Simulation summary

otherwise clean Ge(001)-2×1, strained by −1.5% in its plane, reaction SiH2Cl* → SiH2* + Cl* (decomposition of an adsorbed fragment; the group's Cl moves to a surface Ge atom that is three or more bonds from its site, and its Si atom bonds to a surface Ge atom that is two bonds from its site) at the two atoms of one dimer (Ge-SiH2Cl and Ge-Cl), 2.48 nm² cell by HSE06-D3(BJ)//r2SCAN+rVV10 (remark: not checked against measurements; the reference surface relaxed to a lower form) → ΔEr to the product at the lowest-energy site found 0.03 eV
the reaction HCOOH* → HCO* + OH* on Mo(110) precovered with 2.7 N(CH3)2 per nm², 1.12 nm² cell by r2SCAN+rVV10//rev-vdW-DF2 (remark: the same calculation in rev-vdW-DF2 missed its lab check on clean surfaces' barriers) → Ea from the adsorbed reactant 0.18 eV, reverse Ea relative to isolated adsorbed products 1.87 eV, ΔEa,app (covered − clean), with gas-phase reference states 0.01 eV
HfZrO4 (Pc), Mg on Hf's site next to a vacancy of O, an ordered alloy, in its lowest form at each charge by HSE06 (remark: its two charges lie on unlike sites or axes; not checked against measurements) → transition level ε(−/2−) measured from the VBM 4.53 eV, pressure derivative of the (-1/-2) level position above the valence-band maximum -9 meV/GPa, pressure derivative of the (-1/-2) level depth below the conduction-band minimum 20 meV/GPa
otherwise hydrogen-covered, 2×1-reconstructed (001) surface of silicon, reaction C3H7* → H* + C3H6(g) (β-hydride elimination; the group's β H atom goes to the Si atom that bore the alkyl) at the two atoms of one dimer (Si-C3H7 and Si-H), 2.36 nm² supercell by r2SCAN+rVV10 → saddle-point distance R(H···Si) of the bond formed in the reaction 1.59 Å, TS bond length of the scissile C-H bond 1.99 Å, interatomic Si-C distance at the TS for the shorter of two bonds that break 2.14 Å, transition-state Si-C bond length, longer of the two bonds broken 2.45 Å, saddle-point imaginary-mode frequency (lower bound) 427 cm^-1
otherwise clean GaP(110), reaction SiH3* → SiH2* + H* (decomposition of an adsorbed fragment; the group's H moves to a surface Ga atom that is two bonds from its site, and its Si atom bonds to a surface P atom that is three or more bonds from its site) at two bonded surface atoms (Ga-SiH3 and P-H), 1.25 nm² cell by transition-state theory on HSE06-D3(BJ)//r2SCAN+rVV10 (remark: r2SCAN+rVV10 missed its lab check on barriers) → log₁₀(k/s⁻¹) for barrier crossing at 400 °C 5.2, log₁₀(k/s⁻¹) for barrier crossing at 550 °C 6.3, log₁₀(k/s⁻¹) for barrier crossing at 700 °C 7.1
amorphous In-Zn oxide (In:Zn = 2:1), O atom (bonded to 4 In; 3.58 Å from the defect) at an O vacancy with one H 2.5 Å away (charge -1; as H on metal; the missing O was bonded to 4 In; the metals nearest to the vacant site are In at 1.6 Å, In at 1.9 Å, In at 2.4 Å, In at 2.6 Å and Zn at 3.6 Å) by r2SCAN (remark: not checked against measurements; a learned potential made the glass; it may ionize in a larger cell; metals trap two of the electrons, and in HSE06 such forms are almost never as stable as charge +1; without the cell's charged background, about 0.2 eV higher per unit of positive charge; with the core hole its sign may differ) → initial-state oxygen 1s core-electron binding energy minus its mean value in the film without defects 0.41 eV, change in the atom's initial-state O 1s binding energy on introducing the defect 0.11 eV
pristine palladium (111) substrate, Br atom (bonded to 3 Pd of the surface) of reacted HBr (split into Br (on Pd) and H (on Pd)), surface coverage 0.95 nm⁻² by r2SCAN+rVV10 (remark: other products may be lower) → Br–Pd(surf) bond length 2.54 Å, height along the surface normal, measured from the adsorbate-free slab's topmost heavy atom 1.9 Å
cassiterite (tin dioxide), v(Sn)–Nb(Sn) center, energetically preferred configuration in each charge state by HSE06 (remark: the supercell may bias an open shell's anisotropy; not checked against measurements) → hydrostatic strain-induced shift in formation energy for charge state q = -2 at ΔV/V = -1.5%, with EF at the valence band maximum 121 meV, hydrostatic strain-induced shift in formation energy for charge state q = -2 at ΔV/V = +1.5%, with EF at the valence band maximum -144 meV, change in defect formation energy at -2% biaxial strain in the (001) plane for charge state -2, with the Fermi level at the VBM 324 meV, change in defect formation energy at +2% biaxial strain in the (001) plane for charge state -2, with the Fermi level at the VBM -403 meV, E_form(ε = -1%) − E_form(ε = 0), uniaxial σ ∥ [100], q = -2, EF = EV, lowest-energy orientation 33 meV, E_form(ε = +1%) − E_form(ε = 0), uniaxial σ ∥ [100], q = -2, EF = EV, lowest-energy orientation -45 meV
TiAl2 (Cmmm), titanium atoms randomly occupying aluminum lattice sites, orientational average without atomic motion, starting from ferromagnetic order, defects on 9% of aluminum positions or 6.2 out of 100 sites in the crystal by LDA + Kubo-Greenwood on PBEsol geometries (remark: relaxed without spin) → spin-resolved residual resistivity for spin aligned with the starting magnetization 270 μΩ-cm, spin-down residual resistivity (spin antiparallel to the initial moments) 270 μΩ-cm
cubic Sc2O3 (Ia-3), interstitial K by r2SCAN with HSE06 band edges (remark: the carriers may be the host's own; a lower state may be missing) → zero-phonon line for hole capture in charge state 0 4.71 eV, reorganization energy for hole capture by the q = 0 defect 1.21 eV, average phonon energy ⟨ħω⟩ for hole trapping at a defect of charge 0 58 meV, lower bound on the electron–phonon coupling strength (Huang–Rhys S) for hole capture at defect charge 0 20.8, classical activation energy for non-radiative capture of a hole by the defect with charge 0 2.52 eV, luminescence band width at 300 K for capture of a hole by the defect with charge 0 0.70 eV
4H-silicon carbide (P6_3mc), N(C)–Cl(C) center, energetically preferred configuration in each charge state by r2SCAN (remark: not checked against measurements) → lowest principal value of the elastic dipole tensor for q = +2, EF = E_VBM (positive = expansive) 4.1 eV, middle principal elastic dipole moment at charge +2, Fermi level at VBM (sign convention: positive expands the crystal) 13.0 eV, most positive principal value of the elastic dipole tensor for charge state +2, Fermi level pinned at the VBM (positive for an expansive defect) 33.6 eV
Mn at the Σ7 (0001) twist grain boundary in hcp Ru, substituting for Ru, 0.75 solute atoms per nm² by LDA + Landauer transport (remark: the same calculation in r2SCAN missed its lab check on pure metals' clean boundaries; what a magnetic solute adds depends strongly on the functional; may not be converged) → added area-specific resistance vs. the undoped boundary 0.012 fΩ m², specific resistance 0.634 fΩ m², average electron reflection coefficient 51.6 %, area-normalised Landauer conductance, G/A 0.8141 ×10¹⁵ S/m²
MoF6 adsorbed on GaN(0001), with NH2 on three in four of the top Ga atoms and NH3 on the rest, coverage 0.95 per nm², intact by r2SCAN+rVV10 (remark: the gap nearly closes, so it's sensitive to the cell and method; the slab has an unscreened polarization field) → surface distortion energy 0.03 eV, molecular deformation energy on adsorption 0.05 eV, interaction energy of adsorbate and substrate frozen in their adsorbed geometries -0.56 eV, non-local van der Waals contribution to the adsorption energy -0.21 eV
a-In–Ga–Zn–O with cation ratio In:Ga:Zn = 2:1:3, O atom (bonded to 3 In and 1 Zn at 1.87 to 2.23 Å), non-defective cell, melt-quench realization 5 by r2SCAN (remark: such values missed their lab check; a learned potential made the glass) → ¹⁷O quadrupole coupling constant (C_Q) 2.33 MHz, EFG tensor asymmetry 0.71
abstraction reaction H + Al(N(CH3)2)3 → Al(CH3NCH2)(N(CH3)2)2 + H2 (gas phase) by PBE0-D3(BJ)//ωB97X-D3(BJ) → ΔrH(298 K) -51.0 kJ/mol
reaction Ni(iPr-dad)* → Ni* + iPr-dad* on Ni/Si-terminated NiSi(111), iPr-dad: 1,4-diisopropyl-1,4-diazabutadiene by optB88-vdW//rev-vdW-DF2 (remark: the same calculation in rev-vdW-DF2 missed its lab check; the saddle has no imaginary mode on a rigid slab) → Ea from the adsorbed reactant 0.90 eV